Computed values

HSE06 gives a neutral Cu interstitial in Cu4TlS3 (P4/mmm) (32-atom cell) an average DOS within approximately ±0.4 eV of the Fermi level of 0.314 states/eV per atom. HSE06 gives a neutral Cu vacancy in LaCuAuGe2 (I-4m2) (25-atom cell) an average DOS within approximately ±0.4 eV of the Fermi level of 0.266 states/eV per atom. HSE06 predicts that Sr2AuSb (P4/mmm) has an average DOS within approximately ±0.4 eV of the Fermi level of 0.252 states/eV per atom. r2SCAN predicts that a neutral P antisite on the S site (P_S) in La3P2S (P-3m1) (54 atoms/cell) has an average DOS within approximately ±0.4 eV of the Fermi level of 0.283 states/eV per atom. HSE06 gives RuCo5Al6 (Cmmm) an average DOS within approximately ±0.4 eV of the Fermi level of 0.138 states/eV per atom. PBEsol predicts that Hf4CN (I-4m2) has an average DOS within approximately ±0.4 eV of the Fermi level of 0.461 states/eV per atom. r2SCAN+rVV10 gives RhCo3 (P63/mmc) an average DOS within approximately ±0.4 eV of the Fermi level of 0.805 states/eV per atom, a spin polarisation in the vicinity of the Fermi level of -62.56 % and a largest single-site spin moment (m_max) of 1.991 Bohr magnetons. HISS gives Au6Sn3Bi (Cmc21) an average DOS within approximately ±0.4 eV of the Fermi level of 0.271 states/eV per atom. PBEsol predicts that TiNbW2Al12 (Pmmm) has an average DOS within approximately ±0.4 eV of the Fermi level of 0.360 states/eV per atom. TM gives C-site Cl (Cl_C) (next to 4 Hf, 1 Nb and 1 Ta) in Hf2TaNbC4 (I4/mmm) (1 of 16 replaced) an average DOS within approximately ±0.4 eV of the Fermi level of 0.275 states/eV per atom. HSE12s gives a neutral vacant Ge site (Va_Ge) (4-fold site) in IrGe2 (C2/m) (36 atoms/cell) an average DOS within approximately ±0.4 eV of the Fermi level of 0.319 states/eV per atom. r2SCAN+D3(BJ)-ATM gives Al-site Mg (Mg_Al) (site 3 of 3) in MoAl5 (P6322) (1 of 40 replaced) an average DOS within approximately ±0.4 eV of the Fermi level of 0.186 states/eV per atom. r2SCAN predicts that a neutral H interstitial in TiMo5Pt2 (P-4m2) (32-atom cell) has an average DOS within approximately ±0.4 eV of the Fermi level of 0.924 states/eV per atom. r2SCAN-L predicts that Ni15RhAl16 (Fm-3m) has an average DOS within approximately ±0.4 eV of the Fermi level of 0.442 states/eV per atom. PBEsol gives La2Pd4AgSb3 (P-4m2) an average DOS within approximately ±0.4 eV of the Fermi level of 0.444 states/eV per atom. BEEF-vdW gives Co substituting for Ni in NiZrGeAs (P4/nmm) (1 in 8) an average DOS within approximately ±0.4 eV of the Fermi level of 0.566 states/eV per atom, a spin polarisation in the vicinity of the Fermi level of -11.14 %, a net magnetic moment of the simulation cell (spin only) of 2.818 Bohr magnetons and a largest single-site spin moment (m_max) of 1.168 Bohr magnetons. r2SCAN gives Ir-site Mn (Mn_Ir) (11-fold site) in Ir3Si2 (P-3m1) (1 of 18 replaced) an average DOS within approximately ±0.4 eV of the Fermi level of 0.189 states/eV per atom, a spin polarisation in the vicinity of the Fermi level of -2.64 %, a net magnetic moment of the simulation cell (spin only) of 3.037 Bohr magnetons and a largest single-site spin moment (m_max) of 3.291 Bohr magnetons. r2SCAN+rVV10 gives HfCr3C2N2 (P-1) an average DOS within approximately ±0.4 eV of the Fermi level of 0.492 states/eV per atom. PBEsol predicts that Ni3Sn2 (C2/m) has an average DOS within approximately ±0.4 eV of the Fermi level of 0.565 states/eV per atom. r2SCAN gives a sheet of Ta5Te2 an average DOS within approximately ±0.4 eV of the Fermi level of 0.633 states/eV per atom. optB88-vdW predicts that PtTa2Te2Se4 (C2/m) has an average DOS within approximately ±0.4 eV of the Fermi level of 0.182 states/eV per atom. r2SCAN predicts that a neutral Sc vacancy in Sc2Ag3 (I4/mmm) (25-atom cell) has an average DOS within approximately ±0.4 eV of the Fermi level of 0.633 states/eV per atom. PBEsol predicts that As-site Si (Si_As) in Rb2KAs (P63/mmc) (1 of 8 replaced) has an average DOS within approximately ±0.4 eV of the Fermi level of 0.622 states/eV per atom. HISS gives In-site Pb (Pb_In) in Ca5In (P4/mmm) (1 of 4 replaced) an average DOS within approximately ±0.4 eV of the Fermi level of 0.655 states/eV per atom.